compound & symmetry & functional & heat of formation [eV per atom] & lab value \\
\hline
hexagonal MoTaC$_2$ & P-6m2, #187 & MACE-MPA-0 (machine-learned potential) & -0.2 & - \\
zincblende aluminum phosphide & F-43m, #216 & PBEsol & -0.6 & formation enthalpy -166.5 kJ/mol, or -0.8628 eV/atom (single crystal, 298 K) \\